Computed values

formula  symmetry  case  functional  remark  result
osmium monosilicide  Pm-3m  unsupported (110) film with a thickness of 2.91 nm, made, number of atomic layers N = 14  DFT (r2SCAN)  this method missed its lab check on elements' work functions  workfunction ϕ 5.08 eV
B adatom overlayer on Rh(100)  -  in-plane cell area 1.16 nm²  rev-vdW-DF2  -  work function at an adsorbate density of 0.9 nm⁻² 5.45 eV; average net Bader charge on each adsorbate at 0.9 nm^-2 0.17 e; work function at an adsorbate density of 2.6 nm⁻² 5.57 eV; average net Bader charge on each adsorbate at 2.6 nm^-2 0.20 e; work function at an adsorbate density of 5.2 nm⁻² 5.71 eV; average net Bader charge on each adsorbate at 5.2 nm^-2 0.24 e